- a Si dangling bond (backed by one Ge, one O and one Si) with added Br near the interface of HfO2/SiO2 on Si0.75Ge0.25(001) strained to Si, 0.6 Å into the Si0.75Ge0.25 from interface 1, the upper (001) face of Si0.75Ge0.25 against SiO2: HSE06 (remark: one site in one model; the site was built around H, so may be tight; a lower structure may be missing; not checked against measurements) passivation reaction energy (negative if exothermic) exchanging atoms with Br2 molecules (Fermi level at mid-gap of Si0.75Ge0.25) -1.79 eV, passivation reaction energy (negative if exothermic) from HBr, releasing 1/2 H2 (Fermi level at mid-gap of Si0.75Ge0.25) -1.25 eV